Simulation summary

Task: estimate the N12 result for AgBi3Sn2 (No. 9) (remark: doubtful: it includes the strain energy of another functional's geometry).
Answer: formation energy 0.16 eV/atom

Task: estimate the r²SCAN-L result for Ba2S4Si (No. 40).
Answer: formation energy -1.78 eV/atom